{"compound": "Ba2MnPoO6", "space_group": "Fm-3m", "method": "DFT-r2SCAN", "magnetisation μ_0M computed with the r²SCAN functional [T]": 0.00}
{"compound": "Sc2MnO2I4", "space_group": "P-4m2, #115", "method": "DFT-r2SCAN", "magnetisation μ_0M computed with the r²SCAN functional [T]": 0.00}
{"compound": "KOsO3", "space_group": "R-3m", "method": "DFT-r2SCAN", "magnetisation μ_0M computed with the r²SCAN functional [T]": 0.00}
{"compound": "CsCoFeO4", "space_group": "P312", "method": "DFT-r2SCAN", "magnetisation μ_0M computed with the r²SCAN functional [T]": 0.00}
{"compound": "L10 FePd", "space_group": "P4/mmm", "method": "DFT-r2SCAN", "magnetisation μ_0M computed with the r²SCAN functional [T]": 1.49}
{"compound": "Cu2Sb-type dimanganese antimonide", "method": "DFT-r2SCAN", "magnetisation μ_0M computed with the r²SCAN functional [T]": 0.18}
{"compound": "rubidium manganese bromide Rb2MnBr4", "space_group": "I4/mmm, #139", "method": "DFT-r2SCAN", "magnetisation μ_0M computed with the r²SCAN functional [T]": 0.00}
{"compound": "vanadium iridium silicide VIrSi", "space_group": "Pnma, #62", "method": "DFT-r2SCAN", "magnetisation μ_0M computed with the r²SCAN functional [T]": 0.00}
{"compound": "RaTcI6", "space_group": "R-3m", "method": "DFT-r2SCAN", "magnetisation μ_0M computed with the r²SCAN functional [T]": 0.00}
{"compound": "Y-Co-Ni compound Y2Co3Ni", "space_group": "R-3m, #166", "method": "DFT-r2SCAN", "magnetisation μ_0M computed with the r²SCAN functional [T]": 0.39}
{"compound": "half-Heusler MnNiSb", "space_group": "F-43m", "method": "DFT-r2SCAN", "magnetisation μ_0M computed with the r²SCAN functional [T]": 0.92}
{"compound": "calcium iron iridium oxide Ca3FeIrO6", "space_group": "R-3c, #167", "method": "DFT-r2SCAN", "magnetisation μ_0M computed with the r²SCAN functional [T]": 0.00}
{"compound": "barium iron oxide BaFeO3", "space_group": "R3m, #160", "method": "DFT-r2SCAN", "magnetisation μ_0M computed with the r²SCAN functional [T]": 0.27}
{"compound": "magnesium aluminum chromium oxide Mg2AlCr3O8", "space_group": "R-3m, #166", "method": "DFT-r2SCAN", "magnetisation μ_0M computed with the r²SCAN functional [T]": 0.00}
{"compound": "barium iron osmium oxide Ba3FeOsO7", "space_group": "I4mm, #107", "method": "DFT-r2SCAN", "magnetisation μ_0M computed with the r²SCAN functional [T]": 0.00}
{"compound": "rubidium iron bromide Rb2FeBr5", "space_group": "P4/mmm, #123", "method": "DFT-r2SCAN", "magnetisation μ_0M computed with the r²SCAN functional [T]": 0.00}
{"compound": "Cs2FeAuF6", "space_group": "P4/mmm", "method": "DFT-r2SCAN", "magnetisation μ_0M computed with the r²SCAN functional [T]": 0.00}
{"compound": "thallium manganese chloride (TlMnCl3)", "space_group": "P4/mbm, #127", "method": "DFT-r2SCAN", "magnetisation μ_0M computed with the r²SCAN functional [T]": 0.00}
{"compound": "B2 CoHf", "space_group": "Pm-3m, #221", "method": "DFT-r2SCAN", "magnetisation μ_0M computed with the r²SCAN functional [T]": 0.35}